WCo5Pt6 in Cmmm, (010) surface plane, 11.3 Å film; PBEsol+DMFT; largest long-lived d-shell local moment in the paramagnetic state 1.794 Bohr magnetons; highest instantaneous on-site magnetic moment of the d electrons 1.950 Bohr magnetons
PdCuAsO in P4/nmm, (100) surface plane, 5.8 Å film; PBEsol+DMFT; largest long-lived d-shell local moment in the paramagnetic state 0.330 Bohr magnetons; highest instantaneous on-site magnetic moment of the d electrons 0.889 Bohr magnetons; quasiparticle mass renormalization 1.276
Mg5MnS6 in C2/m, neutral Mg vacancy (site 2 of 3), 36-atom cell; PBEsol+DMFT; largest long-lived d-shell local moment in the paramagnetic state 4.793 Bohr magnetons; highest instantaneous on-site magnetic moment of the d electrons 4.814 Bohr magnetons
FeRuGa in Pm; PBEsol+DMFT; largest long-lived d-shell local moment in the paramagnetic state 2.416 Bohr magnetons; highest instantaneous on-site magnetic moment of the d electrons 2.682 Bohr magnetons
R-phase BiFeO3, Ta_{Bi} defect, 1 in 8; PBEsol+DMFT; largest long-lived d-shell local moment in the paramagnetic state 4.759 Bohr magnetons; highest instantaneous on-site magnetic moment of the d electrons 4.782 Bohr magnetons
Fe2Ir3Zn in P4/mmm, (110) surface plane, 7.6 Å film; PBEsol+DMFT; largest long-lived d-shell local moment in the paramagnetic state 2.382 Bohr magnetons; highest instantaneous on-site magnetic moment of the d electrons 2.697 Bohr magnetons
RuTlOCl4, V_{Tl}^0 defect in a sheet, 28-atom cell; PBEsol+DMFT; largest long-lived d-shell local moment in the paramagnetic state 0.209 Bohr magnetons; highest instantaneous on-site magnetic moment of the d electrons 1.611 Bohr magnetons
Nb6CN2 in P312; PBEsol+DMFT; largest long-lived d-shell local moment in the paramagnetic state 0.000 Bohr magnetons; highest instantaneous on-site magnetic moment of the d electrons 1.683 Bohr magnetons